Calculated properties

Within HISS+SOC, Fr2AgAuS2 (francium silver gold sulfide) [#12] (remark: doubtful: it includes the strain energy of another functional's geometry) is found to have an energy relative to the composition-weighted average of FrAgS and FrAuS in their Cmcm forms of -1.797 meV/atom.

Fr4AgAu3S4 [C2/m] was studied in HSE (remark: doubtful: it includes the strain energy of another functional's geometry), where its energy relative to the composition-weighted average of FrAgS and FrAuS in their Cmcm forms equals -0.639 meV/atom.